PmN (Fm-3m) was studied in r²SCAN (remark: 4f moments left out), where its net spin moment equals 0.00 μB per atom. Within r2SCAN+rVV10, BaMg2Se3 (Cmcm, no. 63) is found to have a net spin moment of 0.00 μB per atom. Within r2SCAN+rVV10, MgSn2As2 (R-3m, no. 166) is found to have a net spin moment of 0.00 μB per atom. Ti3GaC4 (Pm-3m) was studied in GGA-PBEsol, where its net spin moment equals 0.00 μB per atom. Within r²SCAN, Er3CuAl3Si2 (P-62m, no. 189) (remark: 4f moments left out) is found to have a net spin moment of 0.00 μB per atom. CsBa2Bi2O7 (I4/mmm) was studied in r²SCAN, where its net spin moment equals 0.00 μB per atom. Within r²SCAN, YHf2N3 (P6_3/mmc, no. 194) is found to have a net spin moment of 0.00 μB per atom. Ba2GeSe2S2 (Ama2, no. 40) was studied in r2SCAN+rVV10, where its net spin moment equals 0.00 μB per atom.